{"formula": "SiBr4 adsorbed on bare cubic TaN(100), distorted", "case": "coverage 0.65 per nm², intact", "xc": "r2SCAN+rVV10", "remark": "this method missed its lab check; partly dissociated, with a bond stretched by over 18%; the thin slab distorts; the surface is metastable, as it has a lower form; at best metastable, as a reacted form is lower in r2SCAN+rVV10", "adsorption energy, defined as E(adsorbate/surface) − E(surface) − E(free adsorbate) [eV]": -4.74}
{"formula": "Ti(CH3)2Cp2 adsorbed on Si/Ti-terminated Ti5Si3(0001)", "xc": "rev-vdW-DF2", "remark": "this method missed its lab check; the program warned about an electronic state", "energy of adsorption (negative = exothermic) [eV]": -1.81, "formation energy (reference species: Ti(s), CH4(g), H2(g)) [eV]": 9.64}
{"formula": "Mo(CO)6 on the Si-terminated (112) surface of tetragonal MoSi2 bearing 3.6 N(CH3)2 species per nm²", "case": "A = 1.65 nm²", "xc": "r2SCAN+rVV10//rev-vdW-DF2", "remark": "the same calculation in rev-vdW-DF2 missed its lab check on clean surfaces", "energy of adsorption (negative = exothermic) [eV]": -0.48}
{"formula": "Cl/TaSi2(10-12) (adatom, Si-terminated surface, preadsorbed F at 15.7 nm⁻²)", "case": "A = 1.53 nm²", "xc": "optB88-vdW//rev-vdW-DF2", "remark": "the same calculation in rev-vdW-DF2 missed its lab check on clean surfaces; the surface itself rearranges; the layer rearranges into a lower form than its reference; the search may have missed a lower arrangement of the layer; may include a further rebuilding of the surface", "energy of adsorption (negative = exothermic) [eV]": -2.71, "adsorption energy difference from the bare surface (positive if weaker) [eV]": 0.86}
{"formula": "SiH3(NMe2) adsorbed on diamond(111), with one H on each top C atom", "case": "adsorbed as the whole molecule, 1.14 per square nanometre", "xc": "rev-vdW-DF2//r2SCAN+rVV10", "remark": "not checked against measurements", "adsorption energy, defined as E(adsorbate/surface) − E(surface) − E(free adsorbate) [eV]": -0.37}
{"formula": "bare m-WO3(001) with adsorbed PH3", "case": "adsorbed as the whole molecule, 0.92 per square nanometre", "xc": "ωB97M-V//r2SCAN+rVV10", "remark": "not checked against measurements", "adsorption energy, defined as E(adsorbate/surface) − E(surface) − E(free adsorbate) [eV]": -0.83}
{"formula": "Al(CH3CH(CH2)CH3)3 adsorbed on Al-terminated RuAl(100) precovered with 1.9 CH3CH(CH2)CH3 per nm²", "case": "1.61 nm² cell", "xc": "r2SCAN+rVV10//rev-vdW-DF2", "remark": "the same calculation in rev-vdW-DF2 missed its lab check on clean surfaces", "energy of adsorption (negative = exothermic) [eV]": -1.88, "adsorption energy difference from the bare surface (positive if weaker) [eV]": -0.05}
{"formula": "SiH4 on the (321) surface of molybdenum precovered with 10.8 fluorine atoms per nm²", "case": "A = 1.11 nm²", "xc": "RPBE//rev-vdW-DF2", "remark": "the same calculation in rev-vdW-DF2 missed its lab check on clean surfaces; the layer rearranges into a higher form than its reference, and a lower one may exist; an adsorbed state may be short-lived; it may split as it lands", "energy of adsorption (negative = exothermic) [eV]": 0.15}
{"formula": "SiH3Cl adsorbed on the I-precovered Si-terminated C54-TiSi2(111) surface (5.9 I/nm²)", "case": "A = 1.36 nm²", "xc": "RPBE//rev-vdW-DF2", "remark": "the same calculation in rev-vdW-DF2 missed its lab check on clean surfaces; the layer has a lower arrangement that the search missed", "energy of adsorption (negative = exothermic) [eV]": 0.35}
{"formula": "PtF6 adsorbed on Si-terminated PtSi(011) (axes b < a < c) carrying 5.7 preadsorbed Cl per nm²", "case": "A = 1.58 nm²", "xc": "optB88-vdW//rev-vdW-DF2", "remark": "the same calculation in rev-vdW-DF2 missed its lab check on clean surfaces; the surface itself rearranges; the layer rearranges into a higher form than its reference, and a lower one may exist; an adsorbed state may be short-lived", "energy of adsorption (negative = exothermic) [eV]": -4.58}
{"formula": "SiH2(NHtBu)2 adsorbed on Si(100)-(2×1), with one NH2 and one H on each dimer, and every NH2 on the same side of the row", "case": "adsorbed as the whole molecule, 0.42 per square nanometre", "xc": "rev-vdW-DF2//r2SCAN+rVV10", "remark": "not checked against measurements", "adsorption energy, defined as E(adsorbate/surface) − E(surface) − E(free adsorbate) [eV]": -0.66}
{"formula": "SiHCl3 adsorbate on Si-terminated NbSi2(10-12) bearing 9.1 Cl atoms nm⁻²", "case": "A = 1.53 nm²", "xc": "r2SCAN+rVV10//rev-vdW-DF2", "remark": "the same calculation in rev-vdW-DF2 missed its lab check on clean surfaces; the surface itself rearranges; the layer rearranges into a lower form than its reference; an adsorbed state may be short-lived; the layer has a lower arrangement that the search missed; the search may have missed a lower arrangement of the layer; may include a further rebuilding of the surface", "energy of adsorption (negative = exothermic) [eV]": -0.38, "adsorption energy difference from the bare surface (positive if weaker) [eV]": 0.03}
{"formula": "adsorbed BF3 on an unsupported WS2 monolayer", "case": "adsorbed as the whole molecule, 0.72 per square nanometre", "xc": "HSE06-D3//r2SCAN+rVV10", "remark": "not checked against measurements", "adsorption energy, defined as E(adsorbate/surface) − E(surface) − E(free adsorbate) [eV]": -0.27}
{"formula": "SiF4 adsorbate on the clean (100) surface of copper", "case": "adsorbed as the whole molecule, 0.99 per square nanometre", "xc": "rev-vdW-DF2", "remark": "the same calculation in r2SCAN+rVV10 missed its lab check", "adsorption energy, defined as E(adsorbate/surface) − E(surface) − E(free adsorbate) [eV]": -0.19}
{"formula": "SiMe2(NMe2)2 adsorbed on fluorinated bixbyite In2O3(111), with 3.4 bridging F per nm²", "case": "adsorbed as the whole molecule, 0.56 per square nanometre", "xc": "HSE06-D3//r2SCAN+rVV10", "remark": "not checked against measurements; a bond of the surface opens", "adsorption energy, defined as E(adsorbate/surface) − E(surface) − E(free adsorbate) [eV]": -1.43}
{"formula": "HCl on Al/Rh-terminated RhAl(110) in the presence of preadsorbed oxygen (8.9 × 10¹⁴ atoms/cm²)", "case": "A = 1.01 nm²", "xc": "optB88-vdW//rev-vdW-DF2", "remark": "the same calculation in rev-vdW-DF2 missed its lab check on clean surfaces; the surface itself rearranges; an adsorbed state may be short-lived; only a state on top of the layer, and a chemisorbed one may have been missed; may include a further rebuilding of the surface", "energy of adsorption (negative = exothermic) [eV]": -0.43}